Calculated properties

SiO2 on Si(001), Si dangling bond (backed by three Si, a model of the Pb1 centre) near the interface, 0.6 Å into the Si from interface 2, total charge 0, reaction: Si-H + H2S → Si-SH + H2 | r2SCAN + harmonic transition-state theory (remark: one path at one site in one model; the reactants have a lower arrangement; only H's modes are counted; no tunnelling; not checked against measurements) | KIE (kH/kD) of the forward reaction at 125 °C 3.1 | KIE (kH/kD) of the forward reaction at 400 °C 2.1